r²SCAN run on AlAs (F-43m) with C on 6.25% of the Al sites (1.4×10²¹ cm⁻³), periodic array of neutral dopants, at the undoped r2SCAN lattice (remark: not checked against measurements) finished: mean Δa/a0 (free cell) = -0.907 %, relative change in lattice parameter per unit dopant concentration = -6.64 Å^3, calculated ΔEg from dopant-induced strain only = -0.041 eV
r²SCAN run on AlSb (F-43m) at a substitutional Ge doping level of 5.4×10²⁰ cm⁻³ (Al-site dopant fraction x = 3.12%), neutral dopant superlattice, r2SCAN+rVV10 cell parameters of the undoped host (remark: not checked against measurements) finished: mean Δa/a0 (free cell) = 0.072 %, relative change in lattice parameter per unit dopant concentration = 1.35 Å^3, calculated ΔEg from dopant-induced strain only = 0.003 eV
r²SCAN run on ZnTe (F-43m) with Li on 3.12% of the Zn sites (5.6×10²⁰ cm⁻³), periodic array of neutral dopants, at the undoped r2SCAN+rVV10 lattice (remark: not checked against measurements) finished: mean Δa/a0 (free cell) = -0.022 %, relative change in lattice parameter per unit dopant concentration = -0.40 Å^3, calculated ΔEg from dopant-induced strain only = 0.003 eV
r²SCAN run on cubic SrTiO3 (Pm-3m) with Si on 12.5% of the Ti sites (2.1×10²¹ cm⁻³), periodic array of neutral dopants, at the undoped r2SCAN lattice (remark: not checked against measurements) finished: mean Δa/a0 (free cell) = -0.745 %, relative change in lattice parameter per unit dopant concentration = -3.56 Å^3, calculated ΔEg from dopant-induced strain only = 0.050 eV
r²SCAN run on AlN (P63mc) with Se on 6.25% of the N sites (3.0×10²¹ cm⁻³), periodic array of neutral dopants, at the undoped r2SCAN lattice (remark: not checked against measurements; the structure may be peculiar to so small a cell) finished: mean Δa/a0 (free cell) = 1.843 %, fractional change in the c lattice constant if the supercell were relaxed = 2.213 %, lattice strain ε⊥c for an unconstrained cell = 1.658 %, relative change in lattice parameter per unit dopant concentration = 6.14 Å^3, calculated ΔEg from dopant-induced strain only = -0.477 eV
r²SCAN run on P63mc phase of InN incorporating 2.0×10²¹ Ge atoms per cm³ in place of 6.25% of its In atoms, periodically repeated neutral dopants, lattice constants fixed at the undoped r2SCAN values (remark: not checked against measurements) finished: mean Δa/a0 (free cell) = -0.476 %, fractional change in the c lattice constant if the supercell were relaxed = -0.328 %, lattice strain ε⊥c for an unconstrained cell = -0.551 %, relative change in lattice parameter per unit dopant concentration = -2.38 Å^3
r2SCAN+rVV10 run on hexagonal 2H-MoTe2 (P63/mmc) with Te sites 2.08% occupied by S (5.4×10²⁰ dopants/cm³), layered bulk crystal, periodically repeated neutral dopants, lattice parameters fixed at the undoped r2SCAN+rVV10 values (remark: not checked against measurements) finished: mean Δa/a0 (free cell) = -0.162 %, fractional change in the c lattice constant if the supercell were relaxed = 0.007 %, lattice strain ε⊥c for an unconstrained cell = -0.246 %, relative change in lattice parameter per unit dopant concentration = -3.00 Å^3, calculated ΔEg from dopant-induced strain only = 0.007 eV